DFT results

tetragonal ordered HgSe0.2Te0.8 (I-4, no. 82); DFT-PBEsol (remark: without LO-TO splitting); highest phonon wavenumber at q = 0 (without LO–TO splitting): 158 1/cm